DFT results

VWGeSi3 [Amm2] / HSE06 / mean density of states in a window of roughly ±0.4 eV centred on EF: 0.271 states/eV per atom
ZrMoN2 [R-3], Nb substituting for Zr (site 2 of 2), 1 in 12 / r2SCAN / mean density of states in a window of roughly ±0.4 eV centred on EF: 0.313 states/eV per atom
rock-salt ZrC [Fm-3m], S substituting for C, 1 in 16 / AM05 / mean density of states in a window of roughly ±0.4 eV centred on EF: 0.204 states/eV per atom
IrAl3 [P63/mmc], palladium at the iridium position, 5.56% Pd doping / HISS / mean density of states in a window of roughly ±0.4 eV centred on EF: 0.161 states/eV per atom
Ni2BiSbP2 [P21] / SCAN / mean density of states in a window of roughly ±0.4 eV centred on EF: 0.360 states/eV per atom
TaWB [P4/mbm] / BEEF-vdW / mean density of states in a window of roughly ±0.4 eV centred on EF: 0.418 states/eV per atom
ZrCuGa [Imm2], neutral vacant gallium site, simulation box of 24 atoms / r2SCAN / mean density of states in a window of roughly ±0.4 eV centred on EF: 0.675 states/eV per atom
ZrTa2 [Fd-3m], neutral hydrogen in an interstitial position, simulation box of 24 atoms / N12 / mean density of states in a window of roughly ±0.4 eV centred on EF: 1.641 states/eV per atom
Co3Ni3Cu [P63/m] / r2SCAN / mean density of states in a window of roughly ±0.4 eV centred on EF: 0.930 states/eV per atom / spin polarization P close to the Fermi level: -68.79 % / largest on-site spin moment: 1.996 μ_B
TaSn4S5Se5 [Cm] / SG4 / mean density of states in a window of roughly ±0.4 eV centred on EF: 0.143 states/eV per atom
CoPdGe4 [R-3m], iridium at the cobalt position, substitution level 1/4 / PBEsol / mean density of states in a window of roughly ±0.4 eV centred on EF: 0.375 states/eV per atom
ZrTaIr2Si2 [P21/m], aluminum at the silicon position (9-fold site), substitution level 1/8 / r²SCAN+D3(BJ)-ATM+SOC / mean density of states in a window of roughly ±0.4 eV centred on EF: 0.468 states/eV per atom
RbLiHgF6 [P312] / optB88-vdW / mean density of states in a window of roughly ±0.4 eV centred on EF: 0.606 states/eV per atom
Li3LaNb4O12 [Im-3], Zn substituting for Li, 1 in 6 / HSE12s+SOC / mean density of states in a window of roughly ±0.4 eV centred on EF: 0.197 states/eV per atom
MgNi2O4 [Cmcm], germanium at the nickel position, substitution level 1/12 / r2SCAN / mean density of states in a window of roughly ±0.4 eV centred on EF: 0.159 states/eV per atom / spin polarization P close to the Fermi level: 93.62 % / total spin moment per cell: 12 μ_B / largest on-site spin moment: 1.327 μ_B
LaTi2FeO6 [R3], neutral vacant iron site, simulation box of 40 atoms / BEEF-vdW / mean density of states in a window of roughly ±0.4 eV centred on EF: 0.427 states/eV per atom / spin polarization P close to the Fermi level: -59.53 % / total spin moment per cell: 10.11 μ_B / largest on-site spin moment: 3.500 μ_B
Hf5TiNi4Zn2 [I4/mmm] / PBEsol / mean density of states in a window of roughly ±0.4 eV centred on EF: 1.029 states/eV per atom
Fe2Co5Si [Pbam] / r2SCAN / mean density of states in a window of roughly ±0.4 eV centred on EF: 0.587 states/eV per atom / spin polarization P close to the Fermi level: -40.98 % / largest on-site spin moment: 2.997 μ_B
Sc2FeCo3 [R-3m], Hf substituting for Sc, 1 in 8 / r2SCAN / mean density of states in a window of roughly ±0.4 eV centred on EF: 0.695 states/eV per atom / spin polarization P close to the Fermi level: -38.81 % / total spin moment per cell: 19.83 μ_B / largest on-site spin moment: 2.587 μ_B
TaRh2 [P63/mmc], neutral vacant rhodium site (11-fold site), simulation box of 36 atoms / r2SCAN / mean density of states in a window of roughly ±0.4 eV centred on EF: 0.659 states/eV per atom
V2Ni9Ge [P4/mmm], neutral Ni vacancy (site 2 of 4), 48-atom cell / PBEsol / mean density of states in a window of roughly ±0.4 eV centred on EF: 1.034 states/eV per atom / spin polarization P close to the Fermi level: 10.50 % / total spin moment per cell: 2.618 μ_B / largest on-site spin moment: 0.228 μ_B
Sr2AgGeSi2 [Fmmm], neutral oxygen in an interstitial position, simulation box of 24 atoms / PBEsol (remark: doubtful: the average over energy may be far from the value at the Fermi level itself, and can even change the other way) / mean density of states in a window of roughly ±0.4 eV centred on EF: 0.267 states/eV per atom
Pt2GeSi [Pmc21], neutral Pt vacancy (site 2 of 4), 32-atom cell / r2SCAN / mean density of states in a window of roughly ±0.4 eV centred on EF: 0.252 states/eV per atom
Sn5Ge7 [P2] / MS0 / mean density of states in a window of roughly ±0.4 eV centred on EF: 0.067 states/eV per atom
HfTa5C6 [P4/mmm] / HSE06 / mean density of states in a window of roughly ±0.4 eV centred on EF: 0.240 states/eV per atom
BaPd6Ge4 [P-6m2] / HSE06 / mean density of states in a window of roughly ±0.4 eV centred on EF: 0.348 states/eV per atom
Zr2Ni2Au [P4/mbm], W substituting for Zr, 1 in 12 / r²SCAN+SOC / mean density of states in a window of roughly ±0.4 eV centred on EF: 0.658 states/eV per atom
Ba2Ag4SnGe3 [P-4m2] / PBEsol / mean density of states in a window of roughly ±0.4 eV centred on EF: 0.488 states/eV per atom
Ba3Nb2S7 [I4/mmm], antimony at the niobium position, substitution level 1/4 / PBEsol / mean density of states in a window of roughly ±0.4 eV centred on EF: 0.297 states/eV per atom
ScHfNi [Pnma] / optB86b-vdW / mean density of states in a window of roughly ±0.4 eV centred on EF: 0.778 states/eV per atom
LaAg3Zn2 [P63/mmc] / r2SCAN / mean density of states in a window of roughly ±0.4 eV centred on EF: 0.466 states/eV per atom
La4Fe3CoSn4N4 [I-42m] / SOGGA / mean density of states in a window of roughly ±0.4 eV centred on EF: 0.577 states/eV per atom / spin polarization P close to the Fermi level: -36.38 % / largest on-site spin moment: 2.171 μ_B